According to optB88-vdW//r2SCAN+rVV10, a full inhibitor layer of butanethiol (bound by BuSH → C4H9S* + ½ H2) on Ta (110), bare (surface cell area 1.23 nm², 5.7 molecules nm⁻²) (remark: r2SCAN+rVV10 missed its lab check on layers' densities and losses) has a mean ΔE$_{rxn}$ per molecule of -2.77 eV.
According to rev-vdW-DF2//r2SCAN+rVV10, a full inhibitor layer of butylsilane (bound by SiH3(nBu) + H* → SiC4H11* + H2) on amorphous HfO$_{2}$ with 6.7 OH/nm² (surface cell area 1.19 nm², 4.2 molecules nm⁻²) (remark: r2SCAN+rVV10 missed its lab check on layers' densities and losses; one patch of a glass that a learned potential made; this layer may not form) has a mean ΔE$_{rxn}$ per molecule of -1.21 eV.
At the optB88-vdW//r2SCAN+rVV10 level, a full inhibitor layer of aniline (bound by aniline → C6H6N* + ½ H2) on bare W(110) (1.48 nm² cell, 2.7 molecules per nm²) (remark: r2SCAN+rVV10 missed its lab check on layers' densities and losses) shows a mean ΔE$_{rxn}$ per molecule of -2.23 eV.
According to optB88-vdW//r2SCAN+rVV10, a full inhibitor layer of trimethoxy(propyl)silane (bound by Si(nPr)(OMe)3 + H* → SiC5H13O2* + CH4O) on OH-covered wurtzite CoO(0001) (5.7 bridging OH/nm²) as a model for the native oxide on Co (surface cell area 1.40 nm², 2.8 molecules nm⁻²) (remark: r2SCAN+rVV10 missed its lab check on layers' densities and losses; this method nearly closes the oxide's gap) has a mean ΔE$_{rxn}$ per molecule of -1.07 eV.
According to optB88-vdW//r2SCAN+rVV10, a full inhibitor layer of 3-hexyne (bound by hexyne + H* → C6H11*) on TiN(111) terminated by a full O overlayer where the next N plane would sit, with one H per three O (surface cell area 1.62 nm², 3.1 molecules nm⁻²) (remark: r2SCAN+rVV10 missed its lab check on layers' densities and losses) has a mean ΔE$_{rxn}$ per molecule of -1.55 eV.